Simulation summary

r2SCAN+U predicts that NiCoF4 (Cmmm) has an atomic volume of 11.4 Å3/atom.